{"compound": "MgCd₃SeTe₃", "space_group": "#160", "method": "LDA", "reciprocal of the direction-averaged inverse hole effective mass [m0]": 0.161}